DFT results

We ran PET-OMat-S (machine-learned potential) on MnTiF6 (P-1) (-1% biaxial strain in the (010) plane) and found that its strain-induced change in total energy is 0.422 meV per atom and its average in-plane stress (tensile positive) is -0.468 GPa.